Calculations on the (11-20) surface of ZrSiC2 (space group P63mc) (6.6 Å film) with optB88-vdW yield an ionization potential of 3.43 eV.